Task: estimate the r2SCAN result for Pd5BaAs2 (Immm).
Answer: theoretical density 8.98 g/cm³